## TaSiC₂ (P3m1, No. 156)
DFT (PBE) results
heat of formation: -0.06 eV per atom

## GaN (gallium mononitride) (P6₃/mmc, No. 194)
rev-vdW-DF2 results
heat of formation: -0.18 eV per atom
experiment: GaN (P63mc): formation enthalpy = -160 kJ/mol, or -0.85 eV/atom